Within HSE12s, an O dopant on a N site (next to 3 Hf, 2 N and 3 Ti) in HfZrTiN3 [P-6m2] (1 in 24) is found to have a DOS within ~0.4 eV of E_F of 0.238 states/eV per atom.

Ca substituting for Mg in SrMg2Rh2 [I4/mmm] (25% Ca) was studied in LAK, where its DOS within ~0.4 eV of E_F equals 0.524 states/eV per atom.

Within DFT (r2SCAN), a neutral Te-site vacancy in Y3GeTe2 [Immm] (30-atom cell) is found to have a DOS within ~0.4 eV of E_F of 0.355 states/eV per atom.

Within DFT (PBEsol), Ag6NiF8 [R-3] is found to have a DOS within ~0.4 eV of E_F of 0.364 states/eV per atom, a spin polarisation of the electronic states near the Fermi level of -50.37 % and a maximum spin magnetic moment on a single atom of 1.664 μB.